{"formula": "F⁻ + CH₂FCH⁺ (rearranged) ion-pair channel of gas-phase CH₂FCHF under electron impact", "case": "parent molecule: 1,2-difluoroethyl radical", "xc": "CCSD(T)//ωB97X-D3(BJ)", "remark": "not checked against measurements", "thermodynamic energy threshold E_thr at 0 K [eV]": 8.84}
{"formula": "reaction ZrF₃(OH)(g) + e⁻ → ZrF₂(OH)⁺(g) + F(g) + 2e⁻", "xc": "B2GP-PLYP-D3(BJ)//ωB97X-D3(BJ)", "remark": "not checked against measurements", "thermodynamic energy threshold E_thr at 0 K [eV]": 14.06}
{"formula": "gas-phase ion-pair formation e⁻ + SiHMe2Cl → SiMe2Cl⁺ + H⁻ + e⁻", "xc": "CCSD(T)//ωB97X-D3(BJ)", "remark": "not checked against measurements", "thermodynamic energy threshold E_thr at 0 K [eV]": 10.00}
{"formula": "gas-phase ion-pair dissociation e⁻ + CHBrI → CHBr⁺ + I⁻ + e⁻", "xc": "CCSD(T)//ωB97X-D3(BJ)", "remark": "not checked against measurements", "thermodynamic energy threshold E_thr at 0 K [eV]": 8.36}
{"formula": "the gas-phase dissociative electron attachment e⁻ + InCl2(NC4H8) → InCl2⁻ + NC4H8", "case": "ligand: pyrrolidino", "xc": "B2GP-PLYP-D3(BJ)//ωB97X-D3(BJ)", "remark": "not checked against measurements", "thermodynamic energy threshold E_thr at 0 K [eV]": -0.96}
{"formula": "gas-phase ion-pair dissociation e⁻ + WH₂F₂ → WHF₂⁺ + H⁻ + e⁻", "xc": "ωB97M-V//ωB97X-D3(BJ)", "remark": "not checked against measurements; a ground state's spin is unsure", "thermodynamic energy threshold E_thr at 0 K [eV]": 10.46}
{"formula": "the gas-phase dissociative electron attachment e⁻ + Ru(chd)(CO) → Ru(chd)⁻ + CO", "case": "chd: 1,3-cyclohexadiene", "xc": "r2SCAN-D4//ωB97X-D3(BJ)", "remark": "not checked against measurements", "thermodynamic energy threshold E_thr at 0 K [eV]": 2.18}
{"formula": "gas-phase dissociative ionization e⁻ + S(OH)(OiPr) → S(OH)⁺ + OiPr + 2 e⁻", "xc": "r2SCAN-D4//ωB97X-D3(BJ)", "remark": "not checked against measurements", "thermodynamic energy threshold E_thr at 0 K [eV]": 11.94}
{"formula": "C₂F₃ + Br⁺ + 2e⁻ channel in the electron ionization of gas-phase C₂F₃Br", "case": "parent molecule: bromotrifluoroethylene", "xc": "ωB97M-V//ωB97X-D3(BJ)", "thermodynamic energy threshold E_thr at 0 K [eV]": 15.19}
{"formula": "the gas-phase dissociative ionization e⁻ + BiCl2 → BiCl⁺ + Cl + 2 e⁻", "xc": "PBE0-D3(BJ)//ωB97X-D3(BJ)", "remark": "not checked against measurements", "thermodynamic energy threshold E_thr at 0 K [eV]": 11.00}
{"formula": "dipolar dissociation (DD) channel e⁻ + Nb(NH₂)₄ → [NH₂]⁻ + [Nb(NH₂)₃]⁺ + e⁻ (gas phase)", "xc": "PBE0-D3(BJ)//ωB97X-D3(BJ)", "remark": "not checked against measurements", "thermodynamic energy threshold E_thr at 0 K [eV]": 9.06}
{"formula": "gas-phase dissociative ionization e⁻ + GaMe2(NMe2) → GaMe2 + NMe2⁺ + 2 e⁻", "xc": "B2GP-PLYP-D3(BJ)//ωB97X-D3(BJ)", "remark": "not checked against measurements; a ground state's spin is unsure; the ion is taken intact, though it has a lower isomer", "thermodynamic energy threshold E_thr at 0 K [eV]": 12.29}
{"formula": "gas-phase dissociative electron attachment e⁻ + GeH3(tBu) → GeH2(tBu)⁻ + H", "xc": "CCSD(T)//ωB97X-D3(BJ)", "remark": "not checked against measurements", "thermodynamic energy threshold E_thr at 0 K [eV]": 2.02}
{"formula": "dipolar dissociation (DD) channel e⁻ + BF(NH₂)₂ → [NH₂]⁻ + [BF(NH₂)]⁺ + e⁻ (gas phase)", "xc": "r2SCAN-D4//ωB97X-D3(BJ)", "remark": "not checked against measurements", "thermodynamic energy threshold E_thr at 0 K [eV]": 12.06}
{"formula": "reaction SiH₂(g) + e⁻ → SiH⁺(g) + H(g) + 2e⁻", "xc": "r2SCAN-D4//ωB97X-D3(BJ)", "remark": "not checked against measurements", "thermodynamic energy threshold E_thr at 0 K [eV]": 11.31}
{"formula": "dissociative electron attachment to gas-phase SiHCl₂Br yielding SiCl₂Br⁻ + H", "xc": "B2GP-PLYP-D3(BJ)//ωB97X-D3(BJ)", "remark": "not checked against measurements", "thermodynamic energy threshold E_thr at 0 K [eV]": 0.82}
{"formula": "dissociative electron attachment to gas-phase CoHCl yielding CoH⁻ + Cl", "xc": "PBE0-D3(BJ)//ωB97X-D3(BJ)", "remark": "not checked against measurements; a ground state's spin is unsure", "thermodynamic energy threshold E_thr at 0 K [eV]": 3.39}
{"formula": "gas-phase DEA pathway of ZrF₄(PH₃) with ZrF₄⁻ as the ionic fragment and PH₃ as the neutral fragment", "xc": "r2SCAN-D4//ωB97X-D3(BJ)", "remark": "not checked against measurements", "thermodynamic energy threshold E_thr at 0 K [eV]": -0.21}
{"formula": "ScF + F⁺ + 2e⁻ channel in the electron ionization of gas-phase ScF₂", "xc": "r2SCAN-D4//ωB97X-D3(BJ)", "remark": "not checked against measurements", "thermodynamic energy threshold E_thr at 0 K [eV]": 24.12}
{"formula": "dissociative electron ionisation of isolated Ni(CO)(N₂) (products: Ni(CO), N₂⁺, 2 e⁻)", "xc": "r2SCAN-D4//ωB97X-D3(BJ)", "remark": "not checked against measurements", "thermodynamic energy threshold E_thr at 0 K [eV]": 17.02}
{"formula": "gas-phase dissociative electron attachment e⁻ + ZrCl3(Me-amd) → ZrCl3 + Me-amd⁻", "case": "Me-amd: N,N'-dimethylacetamidinato", "xc": "r2SCAN-D4//ωB97X-D3(BJ)", "remark": "not checked against measurements", "thermodynamic energy threshold E_thr at 0 K [eV]": 2.97}
{"formula": "the gas-phase dissociative ionization e⁻ + Mo(CO)2(PMe3) → Mo(CO)2 + PMe3⁺ + 2 e⁻", "xc": "ωB97M-V//ωB97X-D3(BJ)", "remark": "not checked against measurements; a ground state's spin is unsure", "thermodynamic energy threshold E_thr at 0 K [eV]": 10.08}
{"formula": "gas-phase ion-pair formation e⁻ + SiH3(SMe) → SiH3⁺ + SMe⁻ + e⁻", "xc": "r2SCAN-D4//ωB97X-D3(BJ)", "remark": "not checked against measurements", "thermodynamic energy threshold E_thr at 0 K [eV]": 10.02}
{"formula": "gas-phase dissociative electron attachment e⁻ + SiCl3(OtBu) → SiCl3⁻ + OtBu", "xc": "PBE0-D3(BJ)//ωB97X-D3(BJ)", "remark": "not checked against measurements", "thermodynamic energy threshold E_thr at 0 K [eV]": 2.02}
{"formula": "the gas-phase dissociative electron attachment e⁻ + Mo(CO)4(NH3) → Mo(CO)3(NH3)⁻ + CO", "xc": "ωB97M-V//ωB97X-D3(BJ)", "remark": "not checked against measurements", "thermodynamic energy threshold E_thr at 0 K [eV]": 0.84}
{"formula": "SH⁻ + TiH₃ fragmentation channel in DEA to gaseous TiH₃(SH)", "xc": "ωB97M-V//ωB97X-D3(BJ)", "remark": "not checked against measurements", "thermodynamic energy threshold E_thr at 0 K [eV]": 0.83}
{"formula": "gas-phase DEA pathway of FSO₃H with SO₂F⁻ as the ionic fragment and OH as the neutral fragment", "case": "parent molecule: fluorosulfonic acid", "xc": "B2GP-PLYP-D3(BJ)//ωB97X-D3(BJ)", "remark": "not checked against measurements", "thermodynamic energy threshold E_thr at 0 K [eV]": -0.04}
{"formula": "AlCl(NH₃) + Cl⁺ + 2e⁻ channel in the electron ionization of gas-phase AlCl₂(NH₃)", "xc": "B2GP-PLYP-D3(BJ)//ωB97X-D3(BJ)", "remark": "not checked against measurements", "thermodynamic energy threshold E_thr at 0 K [eV]": 16.60}
{"formula": "ReO₂Br + O⁺ + 2e⁻ channel in the electron ionization of gas-phase ReO₃Br", "xc": "PBE0-D3(BJ)//ωB97X-D3(BJ)", "remark": "not checked against measurements", "thermodynamic energy threshold E_thr at 0 K [eV]": 19.79}
{"formula": "gas-phase ion-pair formation e⁻ + Ti(NMe2)2(OH) → Ti(NMe2)2⁺ + OH⁻ + e⁻", "xc": "PBE0-D3(BJ)//ωB97X-D3(BJ)", "remark": "not checked against measurements", "thermodynamic energy threshold E_thr at 0 K [eV]": 9.25}
{"formula": "gas-phase dissociative electron attachment e⁻ + WCl5(OEt) → WCl5 + OEt⁻", "xc": "r2SCAN-D4//ωB97X-D3(BJ)", "remark": "not checked against measurements", "thermodynamic energy threshold E_thr at 0 K [eV]": 1.46}
{"formula": "ReOF + F⁺ + 2e⁻ channel in the electron ionization of gas-phase ReOF₂", "xc": "ωB97M-V//ωB97X-D3(BJ)", "remark": "not checked against measurements", "thermodynamic energy threshold E_thr at 0 K [eV]": 22.88}